DFT results

When a Cl atom (in Cl2Zr; bonded to Zr; one of 2 alike) of the adsorbed product of the step O-H* + O-ZrCl3* → (O)2ZrCl2* + HCl (earlier: ZrCl4 binds at O-H and loses Cl as HCl) on hydroxylated α-Al₂O₃(0001) (15.3 bridging OH/nm²) (coverage 0.73 × 10¹⁴ cm⁻²) is calculated with r2SCAN+rVV10 (remark: the product may have lower forms), the Cl–Zr bond length is 2.50 Å and the vertical distance above the highest heavy atom of the adsorbate-free surface is 2.9 Å.